DFT results

We ran PET-OMat-S (machine-learned potential) on Ta2ZrN3 (tantalum zirconium nitride) (#190) and found that its elastic modulus C44 is 163.6 GPa, its polycrystalline Poisson's ratio ν (Hill average) is 0.253, its polycrystalline P-wave velocity is 6.480 km/s, its transverse elastic wave velocity in the polycrystal is 3.728 km/s and its Debye temperature ΘD from the average sound velocity is 537.3 K.

When RbLiO (rubidium lithium oxide) (#129) is calculated with GGA-PBEsol, the elastic modulus C44 is 3.41 GPa and the polycrystalline Poisson's ratio ν (Hill average) is 0.127.

We ran PET-MAD-S 1.6 (machine-learned potential) on LiCdAs (lithium cadmium arsenide) (#186) and found that its elastic modulus C44 is 21.38 GPa, its polycrystalline Poisson's ratio ν (Hill average) is 0.256, its polycrystalline P-wave velocity is 3.989 km/s, its transverse elastic wave velocity in the polycrystal is 2.283 km/s and its Debye temperature ΘD from the average sound velocity is 275.6 K.

When Au3BiKNa2Sb (#160) is calculated with GGA-PBEsol, the elastic modulus C44 is 19.20 GPa, the polycrystalline Poisson's ratio ν (Hill average) is 0.276, the polycrystalline P-wave velocity is 2.487 km/s, the transverse elastic wave velocity in the polycrystal is 1.383 km/s and the Debye temperature ΘD from the average sound velocity is 155.0 K.